1. Ca₂CeP₄Pa in P2/m, #10: HSE06 hybrid DFT theoretical band gap 0.75 eV